First-principles data

* cubic Ta in Im3̄m, Br–vacancy complex, Br coordinated by 11 Ta, vacancy formation energy included, Br from HBr releasing H₂: r2SCAN+rVV10 on rescaled r2SCAN geometries (remark: not checked against measurements) solution energy (without zero-point energy) 2.38 eV, solution energy (with zero-point energy from r2SCAN) 2.36 eV
* OH⁻-induced Si–O scission of Si(OH)₃-OSi(NH₂)₃ (SiON cluster model) in water, 3 extra explicit H2O, [etchant] = 1 M, associative pathway: ωB97M-V/SMD//B3LYP-D4 (remark: this method missed its lab check) Gibbs energy of the reactant complex relative to the separated reactants (25 °C) -10.0 kJ/mol, Gibbs energy of the first transition state relative to the separated reactants (Si-O forms, 25 °C) 46.3 kJ/mol, Gibbs energy of the intermediate relative to the separated reactants (adduct, 25 °C) 12.4 kJ/mol, Gibbs energy of the second transition state relative to the separated reactants (Si-O breaks, 25 °C) 30.2 kJ/mol, Gibbs energy of the product complex relative to the separated reactants (25 °C) -6.3 kJ/mol
* gas-phase protolysis Rh(CH2CHCH2)3 + CH3C(O)OH → Rh(CH2CHCH2)2(CH3C(O)O) + CH3CHCH2: PBE0-D3(BJ)//ωB97X-D3(BJ) (remark: the same calculation in ωB97M-V missed its lab check on transition metals' reaction enthalpies) reaction enthalpy at 298 K -32.0 kJ/mol
* Ti(0001) slab with a single Zr-for-Ti substitution at 2.2 Å depth: rev-vdW-DF2 (remark: this method missed its lab check on pure metals; magnetic, but relaxed without spin) substitution energy (Zr taken from solid Zr, Ti returned to solid Ti) 0.27 eV, segregation energy (from the like site 4.5 Å deep, negative if this site is favored) 0.09 eV
* Hf₀.₇₅Zr₀.₂₅O₂:Ba (Pca2₁, 6.25% cation-site substitution, 3.12% of O sites vacant for charge balance), fully relaxed, one Hf₂₃Zr₇Ba₂O₆₂ SQS, lowest unconstrained polarization switching pathway found for 32 f.u.: r2SCAN+rVV10 volume per cation site (at the transition state) 33.63 Å³, calculated band gap (at the transition state) 4.35 eV
* polar orthorhombic (Pca21) HfO2 with Ti on 12.5% of the cation sites, (111) film at 0% biaxial strain, one quasi-random Hf28Ti4O64 cell, uniform polarization reversal with the polar and spacer layers swapping roles: DFT (PBEsol) (remark: the same calculation in r2SCAN+rVV10 missed its lab check; real films switch at far lower fields) intrinsic coercive field from the path's steepest slope (forward) 9.0 MV/cm, intrinsic coercive field from the path's steepest slope (backward) 8.8 MV/cm
* otherwise clean GaAs(110) surface, reaction H* + H* → H2(g) (recombinative desorption) at two top atoms that face each other across a trough (Ga-H and As-H), periodic surface cell, 1.35 nm²: ωB97M-V//r2SCAN+rVV10 (remark: not checked against measurements) reaction energy (to the separated products) -0.19 eV, reaction energy (to the adsorbed products, before desorption) -0.30 eV, desorption energy of the gaseous product 0.12 eV
* oxygen vacancy (V_O) in amorphous indium tungsten oxide with In:W = 5:1, site mean, E_F set to the CBM, μ = ½E(O₂): hybrid DFT (HSE06) (remark: a learned potential made the glass; not checked against measurements; single trapped electrons weren't searched, and may be lower in hybrids) formation energy (charge +2) 3.34 eV
* HfZrO4 in Pc, Al on Zr's site next to F on O's site, an ordered alloy, in its lowest form at each charge: DD-r2SCAN (remark: not checked against measurements) transition level above valence band (-1/-2) 5.98 eV, pressure coefficient of the transition level's height above the valence band (-1/-2) 16 meV/GPa, pressure coefficient of the transition level's depth below the conduction band (-1/-2) -2 meV/GPa
* WS2, recoiling S atom, 2H polytype, bonded to 3 W, 150-atom cell at 0 K, at r2SCAN+rVV10's lattice, kicked along [0.7 0.3 -1 0.48], 31° from pointing at a bonded neighbour, on a line that passes 0.8 Å from the S atom 4.4 Å ahead, one trajectory after a recoil of 56.3 eV: r2SCAN molecular dynamics distance of the struck atom from its site (at 442.96 fs) 6.42 Å, distance of the struck atom from its site (at 663.37 fs) 6.65 Å, distance of the struck atom from its site (at 996.73 fs) 6.50 Å
* bare monoclinic HfO2(001), C atom (bonded to 3 H and C; one of 4 alike) of intact adsorbed Si(OEt)4, coverage 0.95 per nm²: PBEsol ΔSCF on r2SCAN+rVV10 geometries (remark: not checked against measurements; the surface is metastable, as it has a lower form; partly dissociated, with a bond stretched by over 18%; at best metastable, as a reacted form is lower) core-level C 1s binding-energy shift (relative to C bonded to 3 H and C in gaseous Si(OEt)4) -0.04 eV
* CH3OH adsorbed on Si/Ti-terminated C54-TiSi2(131) (axes a < b < c): r2SCAN+rVV10//rev-vdW-DF2 (remark: the same calculation in rev-vdW-DF2 missed its lab check on binding energies) harmonic free energy of adsorption at 10 Pa (200 °C) -0.25 eV, harmonic free energy of adsorption at 10 Pa (300 °C) -0.02 eV, harmonic free energy of adsorption at 10 Pa (400 °C) 0.21 eV
* the reaction SiH3Cl* → SiH2Cl* + H* on Si-terminated NiSi2(111) precovered with 15.6 Ni per nm², 1.15 nm² cell: harmonic transition-state theory on RPBE//rev-vdW-DF2 log10 of the forward rate constant in s⁻¹ (200 °C) 11.8, log10 of the forward rate constant in s⁻¹ (300 °C) 12.0, log10 of the forward rate constant in s⁻¹ (400 °C) 12.2, log10 of the backward rate constant in s⁻¹ (300 °C, per site at unit coverages) 11.5, log10 of the reaction probability per collision from the gas (300 °C) 0.0
* an O vacancy near the interface of Al2SiO5 on GaN(0001), 3.0 Å into the amorphous Al2SiO5 from interface 1, the Ga face, (0001), of GaN against Al2SiO5, at a site bonded to 1 Al + 1 Si: DFT (r2SCAN) (remark: one site in one model; includes a wider rearrangement of the stack; not converged with the cell's size; a lower structure may be missing; the same calculation in HSE06 missed its lab check) transition level above valence band of GaN (+2/0) 1.71 eV
* α-Al2O3 in R-3c, Si on Al's site next to Si on Al's site, charge -1, spin 1/2, about C3 symmetry, nucleus: Al with 6 O at 1.84 to 2.03 Å, 3.16 Å from the atom with the most spin, mean of 3 alike: PBEsol on HSE06 geometries (remark: this charge is never the stable one; the isotropic part lacks core polarization) isotropic ²⁷Al hyperfine coupling a 11.1 MHz, axial ²⁷Al hyperfine coupling b (A∥ = a + 2b) 0.79 MHz
* wurtzite AlN in P63mc, Mg on Al's site next to Y on Al's site, charge -1, atom: Y with 5 N at 2.12 to 2.90 Å, part of the defect: DFT (r2SCAN) Bader charge of Y (ground state) 1.93 e